a-InZnO (In:Zn = 2:1), O atom (bonded to 1 In and 3 Zn; 3.44 Å from the defect) at an O vacancy (charge +2; the missing O was bonded to 3 In; nearest metals In at 2.0 Å, In at 2.3 Å, Zn at 3.3 Å, In at 3.3 Å and In at 3.6 Å) / r2SCAN (remark: such values missed their lab check; a learned potential made the glass; the structure isn't a minimum in HSE06; includes a lasting rearrangement of the glass) / electric quadrupole coupling constant C_Q of the O-17 nucleus -2.89 MHz / asymmetry η_Q of the quadrupole coupling tensor 0.63
amorphous Ga-Zn oxide (Ga:Zn = 1:5), Zn atom (bonded to 4 O; 2.47 Å from the defect) at interstitial H (charge -1; as a hydroxyl; nearest metals Zn at 2.5 Å, Zn at 2.5 Å, Zn at 2.8 Å, Zn at 2.9 Å and Ga at 3.0 Å) / HSE06 on r2SCAN geometries (remark: such values missed their lab check; a learned potential made the glass; metals trap two of the electrons, and in HSE06 such forms are almost never as stable as charge +1; includes a lasting rearrangement of the glass) / ⁶⁷Zn NQCC (C_Q) 15.2 MHz
OH-terminated β-Ga2O3(010) with 5.8 terminal and 5.8 bridging hydroxyls per nm², C atom (in C5H5Mg; bonded to H, 2 C and Mg; one of 5 alike) of the adsorbed product of the step O-H* + MgCp2 → O-Mg(C5H5)* + CpH, adsorbed at a surface density of 0.73 × 10¹⁴ per cm² / HSE06 ΔSCF on r2SCAN+rVV10 geometries (remark: its lab check passed, but had no case like this; the product may have lower forms) / C 1s core ionization energy (relative to the vacuum level of the surface with no adsorbate, calibrated using one experimental peak) 288.89 eV
single adatom of W on the Pt(111) substrate capped with one pseudomorphic Ru layer / PBEsol (remark: the same calculation in r2SCAN+rVV10 missed its lab check on metal adatoms; the added element's arrangement is assumed; one such structure, met by chance) / E_ad from the free atom, after surface incorporation or rearrangement -9.406 eV